Calculated properties

We ran transition-state theory on r²SCAN+rVV10 (no better than guessing on published processes) on the initial uptake of bis(ethylbenzene)molybdenum after the inhibitor butanal (100 Pa; a layer with a one-molecule gap in each cell wherever it stays) on bare (100) face of TiN vs. amorphous SiO$_{2}$ with 4.1 OH per nm² (gas-phase precursor at a pressure of 10 Pa) (remark: this method missed its lab check on sticking probabilities; first steps on ideal surfaces, not a film's selectivity; one patch of a glass that a learned potential made; the limits are for a further step that takes 1 s or no time; the slab has a lower form; this approach missed its lab check on selectivity; uptake on SiO2 is rough; uptake on TiN(100) is rough) and found that its lower limit of log10(uptake rate on TiN(100) / uptake rate on SiO$_{2}$) at 150 °C is -11.9, its lower limit of log10(uptake rate on TiN(100) / uptake rate on SiO$_{2}$) at 250 °C is -9.0, its lower limit of log10(uptake rate on TiN(100) / uptake rate on SiO$_{2}$) at 350 °C is -7.1, its upper bound on log10(r_TiN(100)/r_SiO$_{2}$) at 150 °C is -10.4, its upper bound on log10(r_TiN(100)/r_SiO$_{2}$) at 250 °C is -5.2 and its upper bound on log10(r_TiN(100)/r_SiO$_{2}$) at 350 °C is -1.6.